Calculated properties

| Crystal | Case | Method | Remark | Result |
|---|---|---|---|---|
| amorphous InGaO_x (In/Ga = 3/1) | In atom (bonded to 6 O; to 7 O without the defect; 2.53 Å from the defect) at an O vacancy (charge 0; the missing O was bonded to 2 In and 2 Ga; nearest metals Ga at 1.5 Å, Ga at 1.7 Å, In at 2.5 Å, In at 2.7 Å and In at 3.6 Å) | LAK on r²SCAN geometries | such values missed their lab check, which had only other elements; a learned potential made the glass | quadrupole coupling constant C_Q of ¹¹⁵In 224 MHz |
| a-InGaZnO (In:Ga:Zn = 3:2:1) | In atom (bonded to 5 O at 2.07 to 2.30 Å) (the 2nd highest in coupling of 3 such), defect-free, melt-quenched sample 3 | r²SCAN with semicore states | such values missed their lab check, which had only other elements; a learned potential made the glass | quadrupole coupling constant C_Q of ¹¹⁵In -174 MHz |
| amorphous In-Zn oxide (In:Zn = 2:1) | In atom (bonded to 5 O; 2.87 Å from the defect) at interstitial H (charge +1; as a hydroxyl; nearest metals Zn at 2.4 Å, Zn at 2.6 Å, In at 2.7 Å, In at 2.9 Å and In at 2.9 Å) | HSE06 on r²SCAN geometries | such values missed their lab check, which had only other elements; a learned potential made the glass | quadrupole coupling constant C_Q of ¹¹⁵In -109 MHz |
| amorphous InZnO_x (In/Zn = 1/3) | In atom (neighbours O at 2.07, 2.12 and 2.17 Å; H at 1.73 Å; nearest metal Zn at 3.23 Å; 1.73 Å from the defect) at an O vacancy holding one H (charge -1; as H on metal; the missing O was bonded to 3 In and 1 Zn; nearest metals Zn at 1.8 Å, In at 1.9 Å, Zn at 2.0 Å, In at 2.8 Å and In at 3.7 Å) | DFT-r2SCAN | such values missed their lab check, which had only other elements; a learned potential made the glass; it may ionize in a larger cell; metals trap two of the electrons, and in HSE06 such forms are almost never as stable as charge +1; includes a lasting rearrangement of the glass | quadrupole coupling constant C_Q of ¹¹⁵In 468 MHz; electric-field-gradient (EFG) asymmetry η 0.83 |